{"compound": "a-SiO2 surface at a coverage of 4.1 OH/nm²", "system": "band of the O-H stretch of OH bonded to Si (2 modes per cell) at the reacting site before the step O-H* + SiMe3Cl → O-SiMe2Cl* + CH4, in-plane cell area of 1.5 nm²", "method": "r2SCAN+rVV10", "remark": "not checked against measurements; one small patch, and a learned potential made the glass", "infrared intensity per cell for polarization perpendicular to the surface [km/mol]": 65}
{"compound": "clean Si(001)-2×1", "system": "band of the As-H stretch of AsH2 bonded to Si (the higher in wavenumber of 2 such; one mode per cell) at the reacting site after the step AsH3(g) → AsH2* + H* (at the two atoms of one dimer (bare Si and bare Ge)), 2.4 nm² cell", "method": "PBEsol", "remark": "not checked against measurements; the product may have lower forms; rough, from few k-points", "in-plane IR intensity per cell (x + y) [km/mol]": 50}